Sr2MnO3Cl (P4/nmm) was studied in r2SCAN+rVV10, where its net moment equals 0.57 μB/atom.

Within HSE06 hybrid DFT, the (100) surface plane of NbNi8 (I4/mmm) (11.2 Å film) is found to have a net moment of 0.49 μB/atom.

The (010) surface plane of double perovskite La2ZnRhO6 (11.3 Å film) was studied in r2SCAN meta-GGA, where its net moment equals 0.10 μB/atom.

Within HSE06 hybrid DFT, the (100) surface plane of Cd4MnS4Se (I-4) (13.8 Å film) is found to have a net moment of 0.50 μB/atom.

Within HSE12s, the (110) surface plane of TiVRuSn (F-43m) (4.4 Å film) is found to have a net moment of 0.76 μB/atom.

A (10-11) film of CoPt4 (about 7 Å thick ({733} on the underlying cubic axes)) was studied in DFT-LDA, where its net moment equals 0.52 μB/atom.

The (100) surface plane of Rh3Ni (I4/mmm) (5.6 Å film) was studied in r2SCAN meta-GGA (remark: doubtful), where its net moment equals 0.47 μB/atom.

The (11-20) surface plane of LaMnSbO6 (P312) (5.1 Å film) was studied in HISS, where its net moment equals 0.33 μB/atom.

Within BEEF-vdW, a (110) film of IrCu (about 8 Å thick ({110} on the underlying tetragonal axes), with Ni for the outermost Cu) is found to have a net moment of 0.23 μB/atom.

Within DFT (PBEsol), the (100) surface plane of ScMn2Al5 (I4/mmm) (9.8 Å film) is found to have a net moment of 0.67 μB/atom.

A (100) film of La2Rh2Pd (about 9 Å thick (on the ordered crystal's own axes), with Pr for the outermost La) was studied in DFT (PBEsol), where its net moment equals 0.39 μB/atom.

The (110) surface plane of CoPt5Ni4 (P4/mmm) (3.8 Å film) was studied in HSE06 hybrid DFT, where its net moment equals 0.88 μB/atom.

The (010) surface plane of MnCoB2 (Pmc21) (11.9 Å film) was studied in HSE06 hybrid DFT (remark: doubtful: the cells may be in different spin or electronic states, so their differences needn't come from the stated change), where its net moment equals 1.17 μB/atom.

Within BEEF-vdW, the (110) surface of K2PuCl6 (C2/m) (11.7 Å film) is found to have a net moment of 0.44 μB/atom.

Within DFT (PBEsol), Mn2Pd3AgAu5 (Cm) is found to have a net moment of 0.77 μB/atom.

Within DFT (PBEsol), PtCo2RuAl4 (I4/mmm) is found to have a net moment of 0.01 μB/atom.